We ran rev-vdW-DF2 on HfTaAl (Ima2) and found that its density of states within about 0.2 eV of the Fermi energy is 0.470 states/eV per atom.
We ran PBEsol+SOC on PdMoNb (P4/nmm, no. 129) ((001) in-plane biaxial strain of +2%, no out-of-plane cell relaxation) and found that its density of states within about 0.2 eV of the Fermi energy is 0.722 states/eV per atom.
When PdRuTi4 (P4/mmm, no. 123) is calculated with r²SCAN+SOC, the density of states within about 0.2 eV of the Fermi energy is 0.660 states/eV per atom.
We ran PBEsol on Ca3PN3 (P4/mmm, no. 123) (cell parameters taken from Ca3BN3) and found that its density of states within about 0.2 eV of the Fermi energy is 0.453 states/eV per atom.
We ran WC on Al5Si (Cmmm, no. 65) and found that its density of states within about 0.2 eV of the Fermi energy is 0.392 states/eV per atom.
We ran r²SCAN on PtIrGeSi (Pmn21, no. 31) and found that its density of states within about 0.2 eV of the Fermi energy is 0.130 states/eV per atom.
We ran PBEsol on PtTiZr2 (P4/mmm, no. 123) (cell parameters taken from Zr2TiNi) and found that its density of states within about 0.2 eV of the Fermi energy is 0.886 states/eV per atom and its average electron speed at the Fermi level is 3.129 10⁵ m/s.
When VCu2S4 (P-42m, no. 111) ((001) biaxial strain, ε = +0.8%) is calculated with mBEEF, the density of states within about 0.2 eV of the Fermi energy is 0.801 states/eV per atom.
We ran HSEsol on Al4N3P (P3m1, no. 156) and found that its density of states within about 0.2 eV of the Fermi energy is 0.019 states/eV per atom, its Hill shear modulus is 87.15 GPa, its VRH Young's modulus is 222.2 GPa, its C11 is 292.8 GPa, its C12 is 98.02 GPa and its C13 is 97.47 GPa.
We ran r²SCAN+rVV10+SOC on GaCu2Zr (Fm-3m, no. 225) and found that its density of states within about 0.2 eV of the Fermi energy is 0.276 states/eV per atom and its average electron speed at the Fermi level is 8.000 10⁵ m/s.
We ran r²SCAN on AuRh2Zr (P4/mmm, no. 123) and found that its density of states within about 0.2 eV of the Fermi energy is 0.799 states/eV per atom and its average electron speed at the Fermi level is 3.260 10⁵ m/s.
When A15 Nb3Si (uniaxial [110] strain of +0.5%) is calculated with MS-PBEl, the density of states within about 0.2 eV of the Fermi energy is 1.302 states/eV per atom, the E(ε) − E(0) is 0.218 meV/atom and the uniaxial stress (tension positive) is 1.000 GPa.
When AuNb7 (P4/mmm, no. 123) is calculated with HSE06, the density of states within about 0.2 eV of the Fermi energy is 0.614 states/eV per atom.
When ZnRh2Mo (Pmmm, no. 47) is calculated with r²SCAN+SOC, the density of states within about 0.2 eV of the Fermi energy is 0.639 states/eV per atom and the average electron speed at the Fermi level is 4.860 10⁵ m/s.
We ran PBEsol on Pt3SrSi2 (P6/mmm, no. 191) (cell parameters taken from SrPt3Ga2) and found that its density of states within about 0.2 eV of the Fermi energy is 0.556 states/eV per atom.
When ZrSi2 (P6422, no. 181) (cell parameters taken from TaSi2) is calculated with r²SCAN, the density of states within about 0.2 eV of the Fermi energy is 0.394 states/eV per atom.
We ran WC+SOC on Ga2Cu2HfMg (P-3m1, no. 164) and found that its density of states within about 0.2 eV of the Fermi energy is 0.282 states/eV per atom.
We ran BEEF-vdW on ScHfSi (Ima2, no. 46) and found that its density of states within about 0.2 eV of the Fermi energy is 1.138 states/eV per atom.
When Cu3CdPd2 (P4/mmm, no. 123) is calculated with HISS, the density of states within about 0.2 eV of the Fermi energy is 0.211 states/eV per atom.
We ran PBEsol on hexagonal FeGe (ε = -3.6% along [1-100], all other strain components zero) and found that its density of states within about 0.2 eV of the Fermi energy is 0.738 states/eV per atom, its spin polarization near EF is -59.43 %, its maximum atom-resolved spin moment is 1.485 μB, its E(ε) − E(0) is 18.58 meV/atom and its uniaxial stress (tension positive) is -12.58 GPa. As measured, unstrained FeGe (hexagonal, P6/mmm) has an ordered moment of 1.7 μB (for Fe, neutron diffraction).
When Al2GaTa (I4/mmm, no. 139) is calculated with r²SCAN-L, the density of states within about 0.2 eV of the Fermi energy is 0.132 states/eV per atom.
When TiAl2 (P21/m) (on the lattice of NiAl2) is calculated with rVV10, the density of states within about 0.2 eV of the Fermi energy is 0.794 states/eV per atom.
When WTa2 (P4/nmm, no. 129) is calculated with HSE06, the density of states within about 0.2 eV of the Fermi energy is 0.693 states/eV per atom.
When Zr2Hf4Mg3 (P-1, no. 2) (at a pressure of 4 GPa) is calculated with r²SCAN+SOC, the density of states within about 0.2 eV of the Fermi energy is 0.501 states/eV per atom.
When V3Mo3Ge2 (R32) is calculated with HSEsol, the density of states within about 0.2 eV of the Fermi energy is 0.292 states/eV per atom.
When CdHgMn2Te4 (P3m1) (on the lattice of CdHgZn2Te4) is calculated with PBEsol+SOC, the density of states within about 0.2 eV of the Fermi energy is 0.258 states/eV per atom, the maximum atom-resolved spin moment is 4.285 μB and the maximum absolute m_orb over all atomic sites is 0.026 μB.
When gamma-AlTi is calculated with HSE06, the density of states within about 0.2 eV of the Fermi energy is 0.487 states/eV per atom and the average electron speed at the Fermi level is 6.445 10⁵ m/s.
We ran BEEF-vdW on Rh2TaMg (Fm-3m, no. 225) and found that its density of states within about 0.2 eV of the Fermi energy is 0.809 states/eV per atom and its average electron speed at the Fermi level is 3.044 10⁵ m/s.
When CaRhSi (P4/nmm) is calculated with PBEsol+U, the density of states within about 0.2 eV of the Fermi energy is 0.476 states/eV per atom.
We ran PBEsol on TaIr2Cu (P4/mmm) and found that its density of states within about 0.2 eV of the Fermi energy is 0.191 states/eV per atom, its average electron speed at the Fermi level is 5.578 10⁵ m/s, its Hill shear modulus is 130.7 GPa, its VRH Young's modulus is 341.2 GPa, its C11 is 417.0 GPa and its C12 is 206.7 GPa.
We ran HSE06 on D022 Al3Ta ((100) in-plane biaxial strain of -1.5%, no out-of-plane cell relaxation) and found that its density of states within about 0.2 eV of the Fermi energy is 0.101 states/eV per atom, its E(ε) − E(0) is 7.890 meV/atom and its mean in-plane normal stress in the tension-positive convention is -5.586 GPa.
We ran v2-sregTM on TaZr2SiC4 (P3m1, no. 156) ((11-20) biaxial strain, ε = +3%) and found that its density of states within about 0.2 eV of the Fermi energy is 0.412 states/eV per atom.